First-principles data

Compound, Symmetry, measured, Theory, Result
rock-salt BaS, Fm-3m, "band gap = 3.81 eV (NaCl type, single crystal, 2 K, indirect, X conduction band to Γ valence band)", r2SCAN+rVV10, calculated band gap 2.50 eV
KScS₂, P6₃/mmc, -, r2SCAN+rVV10, ΔE_f -2.05 eV atom⁻¹